Computed values

Task: estimate the HSE result for KGaTe₂ in I4/mcm, tetragonal.
Answer: calculated minimum direct band gap 1.70 eV and calculated SOC-corrected band gap 1.26 eV

Q: What does r2SCAN+rVV10 give for K₂CaSi₄O₁₀ in P1̄, triclinic?
A: The volume is 14.9 Å³ per atom.